Computed values

gaseous GaH(OH2)⁻, doublet, in loosely held pieces, anion of: aquahydridogallium by ωB97X-D3(BJ) => shortest gallium–hydrogen distance 1.736 Å, Ga–O distance 3.602 Å
gaseous GaH2(OMe)⁻, doublet, anion of: dihydrido(methoxo)gallium by ωB97X-D3(BJ) => shortest central atom–ligand distance d(Ga–H) 1.615 Å, maximum centre-to-ligand Ga–H distance 1.628 Å, Ga–O distance 1.889 Å, angle H-Ga-H 115 degrees, smallest H–Ga–O bond angle 106 degrees, largest angle subtended at Ga by H and O 107 degrees
gaseous GaH3(C2H4)⁺, doublet, rearranged, cation of: (ethylene)trihydridogallium by ωB97X-D3(BJ) => shortest gallium–hydrogen distance 1.531 Å, shortest gallium–carbon distance 2.281 Å
gaseous GaH3(py)⁺, doublet, cation of: trihydrido(pyridine)gallium by ωB97X-D3(BJ) => shortest central atom–ligand distance d(Ga–H) 1.533 Å, maximum centre-to-ligand Ga–H distance 1.665 Å, Ga–N distance 1.972 Å, min ∠H-Ga-H 59 degrees, largest H–Ga–H bond angle 131 degrees, smallest H–Ga–N bond angle 106 degrees
gaseous GaH2(OEt) by PBE0-D3(BJ) => r_min(Ga–H), centre to ligand 1.539 Å, longest Ga-H bond length, centre to ligand 1.550 Å, Ga-O internuclear separation (center-ligand) 1.776 Å, IAO atomic charge at the Ga center 0.74 e, central-atom Ga charge from Bader charge analysis 1.38 e